* Mn2TiSi (manganese titanium silicide) (P4/mmm, No. 123), (112)-oriented surface: r2SCAN surface energy 1.84 J/m2
* Tl2SeS(110) surface (P4/mbm, No. 127): r2SCAN+rVV10 (remark: may be polar) surface energy 0.57 J/m2